compound & symmetry & method & result \\
\hline
tetragonal YAg$_5$Cl$_8$ & #82 & r2SCAN & ΔE$_{hull}$ 31 meV/atom; cohesive energy 3.24 eV atom⁻¹; density 4.90 g/cm³ \\
triclinic C$_{12}$H$_{32}$Se$_2$Si$_4$ & #2 & r2SCAN+rVV10 & volume 10.0 Å3/atom \\